First-principles data

* BeZnGe2N4 (I-4): GGA-PBEsol bulk modulus 190 GPa
* CaCoS2O8 (C2/m): PET-OMat-S (machine-learned potential) bulk modulus 59 GPa
* InGaAlSb$_2$As (Cc): MACE-MPA-0 (machine-learned potential) bulk modulus 49 GPa
* ordered GaI$_{1.5}$Br$_{0.5}$ (C2): rVV10 bulk modulus 13 GPa
* ordered Zr$_{0.5}$Ti$_{0.5}$Zn$_2$ (F$\bar{4}$3m): PET-OMat-S (machine-learned potential) bulk modulus 101 GPa
* ordered Cd$_{0.5}$Hg$_{0.5}$O (R$\bar{3}$m): GGA-PBEsol bulk modulus 90 GPa
* KNa$_2$Cu$_3$P$_2$ (R$\bar{3}$m): PET-OMAD-S (machine-learned potential) bulk modulus 37 GPa
* In4Bi3P (P-43m): GGA-PBEsol bulk modulus 41 GPa